Computed values

PbSn2GeTe4 [Pm] by r2SCAN+rVV10 => formation energy from the elements -0.24 eV per atom